Computed values

* orthorhombic GeN₄SiZr in Imma, orthorhombic, -0.5% biaxial strain in the (001) plane: r2SCAN mean atomic volume 10.7 Å³ per atom
* cubic CH₄ (methane) in I-43m, cubic, at 1 GPa: rVV10 m_e* 0.64 m0
* tetragonal SnTe₃ in P4/nmm, tetragonal: mBEEF mean atomic volume 31.2 Å³ per atom
* triclinic CdMgSSe₂Zn in P1, triclinic, P1 order with 56% unlike pairs: SevenNet-l3i5 (machine-learned potential) formation enthalpy -0.88 eV atom⁻¹
* tetragonal CoCr₁₃Ir₂ in P4/mmm, tetragonal: r2SCAN (remark: doubtful) density of states N(E) averaged over approximately E_F ± 0.4 eV 0.569 states/eV per atom, spin polarization P close to the Fermi level 80.56 %, G_H 109.8 GPa, Young's modulus (Voigt–Reuss–Hill average) 263.2 GPa, elastic modulus C11 262.9 GPa, elastic modulus C12 86.22 GPa
* Ga4C3 in R-3m, on the lattice of Al4C3: SevenNet-0 (machine-learned potential) bulk modulus B 167 GPa
* MgPt2Si2 in Cmcm: MACE-MPA-0 (machine-learned potential) bulk modulus B 142 GPa
* tetragonal Cs₂MnF₄ (cesium tetrafluoromanganate(II)) in I4/mmm, tetragonal: r²SCAN0 computed band-gap energy 5.80 eV
* Y2Ga2Se in R-3m, +3% biaxial strain in the (0001) plane: PET-MAD-S 1.6 (machine-learned potential) mean atomic volume 23.1 Å³ per atom
* tetragonal Cu₂MnPt in I4/mmm, tetragonal, spins up-up-down: r2SCAN density of states N(E) averaged over approximately E_F ± 0.4 eV 0.368 states/eV per atom, spin polarization P close to the Fermi level -4.94 %, largest local magnetic moment (spin contribution) 4.032 μB, energy relative to the solution from a ferromagnetic initial guess 77.78 meV per Mn atom
* tetragonal As₃Be₄Cs in P4/mmm, tetragonal: PBEsol (remark: without LO-TO splitting) highest-frequency Γ mode without LO–TO splitting 548 1/cm
* tetragonal CO₂ (carbon dioxide) in P4₂/mnm, tetragonal: r²SCAN+rVV10 computed E_g (direct) 7.658 eV
* trigonal Al₃Ge₂O₁₄Sr₃Ta in P321, trigonal: PBEsol m_e* 0.45 m0
* rhombohedral Sb₄Te₃ in R-3m, rhombohedral: LDA+SOC mean atomic volume 30.3 Å³ per atom
* tetragonal InSb₄ScY₂ in I-4m2, tetragonal: PET-MAD-S 1.6 (machine-learned potential) (remark: without LO-TO splitting) highest-frequency Γ mode without LO–TO splitting 185 1/cm
* SSeTa, 2D sheet: r2SCAN lowest ω_opt(Γ) (< 0 if imaginary) 161.5 1/cm